Calculated properties

1. a Ge vacancy near the interface of pseudomorphic Si0.75Ge0.25 on Si(001), 7.6 Å into the Si0.75Ge0.25 from interface 1, at a site bonded to 2 Ge + 2 Si: HSE06 hybrid DFT (remark: one site in one model) net spin moment (charge state 0) 0.00 μB, shortest distance across the vacancy, Si-Ge (charge state 0) 2.90 Å
2. S interstitial defect inside an unsupported 2H-MoS2 monolayer with 4% in-plane biaxial tensile strain: HSE06 hybrid DFT (remark: the same atoms are lower as another defect; the spin is unsure; may be a broken-symmetry spin state; such sites, shapes and spins missed their lab check) net spin moment (charge -1) 1 μB
3. model 2 of the a-SiO2/a-InGaZnO4 interface with a nearby oxygen vacancy, at a depth of 1.3 Å in amorphous InGaZnO4 from interface 2, with 2 In and 1 Zn nearest neighbors: HSE06 hybrid DFT (remark: one site in one model) net spin moment (charge state 0) 0.00 μB, shortest distance across the vacancy, Zn-In (charge state 0) 2.68 Å
4. N dangling bond bonded to two Ga and one Al, close to the interface of Si3N4 on polar Al0.25Ga0.75N faces, in the Al0.25Ga0.75N, 1.0 Å away from interface 2 with Si3N4, nitrogen face (000-1): HSE06 hybrid DFT (remark: one site in one model) net spin moment (charge state 0) 1 μB, length of the N atom's shortest bond, to Al (charge state 0) 1.883 Å, intrinsic atomic orbital (IAO) charge of the N atom (charge state 0) -0.66 e, largest Hirshfeld spin of one atom, on N (charge state 0) 0.69 μB
5. H-decorated O vacancy near the interface of amorphous Al2O3 on amorphous InGa3Zn2O8, distance from interface 1 into the amorphous InGa3Zn2O8: 0.3 Å: HSE06 hybrid DFT (remark: one site in one model; the passivant doesn't stay bonded at the defect; its depth differs with its charge) net spin moment (charge state +3) 0.00 μB, length of the H atom's shortest bond, to O (charge state +3) 0.978 Å, intrinsic atomic orbital (IAO) charge of the H atom (charge state +3) 0.37 e
6. O vacancy with 2 added F atoms near the amorphous Al2O3/amorphous InGaZn4O7 interface, distance from interface 1 into the amorphous Al2O3: 0.2 Å: HSE06 hybrid DFT (remark: one site in one model) net spin moment (charge state +2) 0.00 μB
7. O vacancy with 2 added H atoms near the amorphous HfO2/amorphous InGa3Zn2O8 interface, distance from interface 1 into the amorphous HfO2: 2.0 Å: HSE06 hybrid DFT (remark: one site in one model) net spin moment (charge state +2) 0.00 μB
8. extra O atom at an interstitial site near the amorphous HfO2/amorphous In3GaZn2O8 interface, 5.9 Å from interface 1 in a-HfO2, coordinated by 2 Hf and 1 O in the +2 charge state and by 3 Hf in the -2 charge state: HSE06 hybrid DFT (remark: one site in one model) net spin moment (charge state 0) 0.00 μB, length of the O atom's shortest bond, to O (charge state 0) 1.453 Å, intrinsic atomic orbital (IAO) charge of the O atom (charge state 0) -0.41 e